DFT results

Calculations on NbPd2 (space group I4/mmm) with rMS-RPBEl yield a density of states within about 0.2 eV of the Fermi energy of 0.603 states/eV per atom and an average Fermi velocity of 3.646 10⁵ m/s.

With vdW-DF-cx, we obtain for GaLa2Ni (space group Amm2) a density of states within about 0.2 eV of the Fermi energy of 1.015 states/eV per atom and an average Fermi velocity of 2.697 10⁵ m/s.

Calculations on Ag4CaAs2 (space group R-3m) with HSE12s+SOC yield a density of states within about 0.2 eV of the Fermi energy of 0.042 states/eV per atom.

Calculations on Y2Si3 (space group Fdd2) (on the lattice of Sc2Si3) with rSCAN yield a density of states within about 0.2 eV of the Fermi energy of 0.321 states/eV per atom.